DFT results

r2SCAN+rVV10 gives a Na$_{2}$ZnSiTe$_{4}$(301) slab (space group I$\bar{4}$2m, no. 121) a surface energy of 0.40 J m-2.
r2SCAN+rVV10 predicts that calcium silver gallium telluride (Ca$_{2}$AgGaTe$_{4}$) (space group I$\bar{4}$2m, no. 121) has a V/N of 36.6 Å³/atom.
ensemble Monte Carlo (on r2SCAN's valleys corrected by HSE06, with an input set by hand) gives cadmium zinc sulfide (CdZn$_{3}$S$_{4}$) (space group P$\bar{4}$3m, no. 215) (bands: hse06, direction: fastest, kelvin: 300, field: 100, length: 50, screening: 0.078, alpha: 0.55, deformation: 1.5) (remark: with an input chosen by hand) an electron peak velocity v$_{peak}$ of 1.87 10⁷ cm/s, an E-field to attain 90% of max. electron velocity of 61 kV/cm, a threshold field E$_{th}$ for peak electron velocity of 79 kV/cm, a relative decrease in electron velocity between the peak-velocity field and twice that field of 35 %, a v$_{drift}$ (electrons, F = 100 kV/cm) of 1.72 10⁷ cm/s and an average electron energy at 100 kV/cm of 0.702 eV.
r²SCAN predicts that Ba2Lu2O5 (space group Ima2) has a clamped-ion permittivity ε$_{∞}$ computed with the r2SCAN functional of 3.79.
r²SCAN predicts that the Ba-La-Ir compound BaLa$_{8}$Ir$_{5}$ (space group I4/m, no. 87) has a V/N of 31.9 Å³/atom.
r²SCAN gives palladium telluride (Pd$_{3}$Te$_{8}$) (space group R$\bar{3}$, no. 148) a total magnetic moment per atom of 0.00 μB/atom.
phonons alone in PBEsol, with the spins held in order, at 300 K gives ferrite (iron) (remark: relaxed again to a volume 8% smaller than its try's) a mean free path of conduction electrons at 300 K limited by lattice vibrations alone of 11.0 nm and a phonon-limited electrical resistivity at 300 K of 5.92 μΩ-cm. As measured, Fe (Im-3m) has a resistivity of 9.8 μΩ cm (293 K).
r2SCANh gives dysprosium oxyfluoride (space group R$\bar{3}$m, no. 166) (remark: 4f moments left out) a total magnetic moment per atom of 0.00 μB/atom.
PBEsol gives CsTlPb (space group Cm) a crystal density of 7.07 g/cm³, a ΔE vs. competing phases of 16 meV per atom and a density of states at the Fermi level of 0.39 per eV per atom.
HSE06 predicts that Nb$_{2}$AsS$_{10}$ (space group P2$_{1}$2$_{1}$2, no. 18) (remark: or more) has a HSE06-calculated hole mass m$_{h}$ along the highest-mass direction of 50 m_0.
r²SCAN predicts that the (111) surface of titanium tungsten boride (TiWB$_{2}$) (space group Amm2, no. 38) has a surface energy of 3.30 J m-2.
r2SCAN+U predicts that AgCr(SO$_{4}$)$_{2}$ (space group C2/m, no. 12) has a compression modulus of 53 GPa.
HSE06+D3 gives HgZnS2 (space group R3m) a static dielectric constant κ of 11.4.
Boltzmann equation in r2SCAN, with Zn's mass set to 300 predicts that defect chalcopyrite zinc gallium telluride (space group I$\bar{4}$, no. 82) (temperature: 300, mass of: Zn, mass: 300.0) has a wave-like tunneling fraction of the lattice thermal conductivity at 300 K from the Boltzmann transport equation in r2SCAN with the mass of one element altered of 1.00 %, a relative weight of four-phonon processes in the scattering of heat-conducting phonons at 300 K after changing the mass of one atomic species (r2SCAN Boltzmann transport) of 7.0 %, a mean free path above which phonons carry half of the heat at 300 K (Boltzmann transport equation, r²SCAN, altered mass for one element) of 117.1 nm, a lattice thermal conductivity along the a axis at 300 K from the Boltzmann transport equation in r2SCAN with the atomic mass of one element changed of 3.43 W m-1 K-1, a b-axis lattice thermal conductivity at 300 K (BTE, r2SCAN) with the atomic mass of one element changed of 3.43 W m-1 K-1 and a κ$_{L}$ along c at 300 K (r2SCAN BTE, mass of one atomic species changed) of 3.27 W m-1 K-1.
r2SCAN+rVV10 predicts that Ca3AlAs3 (space group Pnma) has a theoretical Kane parameter E$_{p}$ for the transition across the lowest direct bandgap of 0.00 eV.
HSE06, on the structure from r2SCAN+U gives scandium vanadium oxide (ScV$_{2}$O$_{6}$) (space group Cm, no. 8) an ε$_{∞}$ of 5.72.